Simulation summary

DD-PBE0 on HSE06 geometries predicts that Hf_Si–Cu_i in alpha-quartz O2Si (charge +2, spin 1/2, about C1 symmetry, nucleus: O with 2 Si at 1.68 Å and 1 Cu at 1.92 Å, 1.92 Å from the atom with the most spin) has a ¹⁷O isotropic hyperfine coupling constant of -29.8 MHz, an anisotropic part b of the ¹⁷O hyperfine interaction (A∥ = a_iso + 2b) of -7.27 MHz, a ¹⁷O CQ of 5.17 MHz and a N↑ − N↓ in the atom's Voronoi cell of 0.034 electrons. PBEsol on HSE06 geometries gives N_O–Ta_Zr in monoclinic O2Zr (space group P2_1/c, no. 14) (charge -1, spin 1/2, on the O site with 4 Zr at a mean 2.21 Å, about C1 symmetry, nucleus: O with 2 Zr at 2.07 to 2.14 Å and 1 Ta at 2.10 Å, 2.1 Å from the atom with the most spin) a ¹⁷O isotropic hyperfine coupling constant of 2.06 MHz, an anisotropic part b of the ¹⁷O hyperfine interaction (A∥ = a_iso + 2b) of -1.13 MHz, a ¹⁷O CQ of -1.32 MHz and a N↑ − N↓ in the atom's Voronoi cell of 0.014 electrons.